Simulation summary

With r²SCAN+rVV10//rev-vdW-DF2, we obtain for SiCl3F* → SiCl3* + F* on Ni/Si-terminated NiSi(111) (remark: the same calculation in rev-vdW-DF2 missed its lab check; the path may rise further; only an estimate, as no saddle converged) an activation barrier relative to the adsorbed reactant of 1.11 eV and a transition-state energy relative to the gas-phase reactant of 0.69 eV.
Calculations on Al(CH3CH(CH2)CH3)3I adsorbed on Al-terminated Al3Ta(110) with rev-vdW-DF2 yield a minimum bond length from adsorbed-species iodine to surface aluminum of 2.76 angstrom, a longest Al-C bond length in the adsorbate of 2.04 angstrom, a longest C-C bond length in the adsorbate of 1.54 angstrom and a length of the Al–I bond in the adsorbed state of 2.88 angstrom.
With transition-state theory on PBE0-D3(BJ) with Lindemann falloff, we obtain for the gas-phase reaction Ni(CH2CHCH2)2 → Ni + CH2CHCH2CH2CHCH2 (remark: the same calculation in ωB97M-V missed its lab check on main-group rates; the saddle lies below the separated products; a ground state's spin is unsure; the products need a change of spin) a lg(k_upper / s⁻¹) at 300 °C, 100 Pa of N2 of -6.0.
With HSE06 on r²SCAN geometries, we obtain for an In atom (neighbours O at 2.12, 2.12 and 2.16 Å; H at 2.25 Å; nearest metal In at 3.11 Å; 1.95 Å from the defect) with the most spin in its sphere at an O vacancy holding one H (charge 0; as H on metal; the missing O was bonded to 3 In; nearest metals In at 2.0 Å, In at 2.2 Å, In at 2.4 Å, Zn at 3.4 Å and Zn at 3.5 Å) in a-InGaZnO (In:Ga:Zn = 3:1:2) (remark: not checked against measurements; a learned potential made the glass; it may ionize in a larger cell; this method's Ga and In couplings were 30 to 70% too small in two measured radicals; the isotropic part lacks core polarization; this form is never the stable one in HSE06) a ¹¹⁵In Fermi contact hyperfine coupling of 7302 MHz, a smallest-magnitude principal value of the ¹¹⁵In hyperfine tensor of 7226 MHz, a ¹¹⁵In hyperfine coupling tensor principal component (intermediate in magnitude) of 7234 MHz and a principal ¹¹⁵In hyperfine coupling constant of greatest magnitude of 7447 MHz.